InGaZnO4 (space group P2/m), N_i defect, Ga and Zn ordered in rows, charge +2, spin 1/2, about Cs symmetry, nucleus: In with 6 O at 2.10 to 2.39 Å, 3.07 Å from the atom with the most spin, mean of 2 alike / DD-PBE0 on HSE06 geometries (remark: the sign means little, as η is near 1) / quadrupolar coupling constant C_Q of ¹¹⁵In: 196 MHz
bixbyite In2O3 (space group Ia-3), Ca_In defect, charge +1, spin 1, on the In site with 6 O at a mean 2.18 Å, about Ci symmetry, nucleus: In with 5 O at 2.08 to 2.21 Å, 2.55 Å from the atom with the most spin, mean of 2 alike / PBEsol on HSE06 geometries (remark: a lower, rearranged state exists) / quadrupolar coupling constant C_Q of ¹¹⁵In: 96.5 MHz / Voronoi spin population of the atom: -0.002 electrons